DFT results

At the DFT (PBEsol) level, Pb$_{3}$Sr$_{2}$BaO$_{9}$ in P4/mmm shows a volume of 15.3 Å^3/atom.

According to r2SCAN+D3(BJ)-ATM, ordered Na$_{0.5}$Li$_{0.5}$GaSe$_{2}$ in C222$_{1}$ (+0.5% uniaxial strain along [010]) has a calculated energy band gap of 2.45 eV.

According to DFT-LDA, ordered Hf$_{0.5}$Zr$_{0.25}$Ti$_{0.25}$S$_{2}$ in P$\bar{4}$2m (at 10 GPa) has a m$_{e}$* of 0.14 m0.

At the DFT (PBE) level, ordered Ge$_{0.2}$Si$_{0.8}$ in R3m (+1% uniaxial strain along [0001]) shows a volume of 21.1 Å^3/atom.

At the SevenNet-l3i5 (machine-learned potential) level, ordered Sn$_{0.125}$Si$_{0.875}$C in P3m1 (-1.5% uniaxial strain along [11-20]) shows a volume of 11.1 Å^3/atom.

At the PET-OMAD-S (machine-learned potential) level, wolframite-type NbScO$_{4}$ in P2/c (+2% biaxial strain in the (001) plane) shows a volume of 11.8 Å^3/atom.

At the vdW-DF level, SnHfO$_{4}$ in Cmmm (+1% uniaxial strain along [001]) shows a volume of 13.2 Å^3/atom.

According to DFT (PBEsol), Hg$_{3}$Cd$_{3}$SSe$_{5}$ in P3m1 has a minimum optical phonon frequency ω$_{min}$ at the Γ point (imaginary modes negative) of 16.08 1/cm.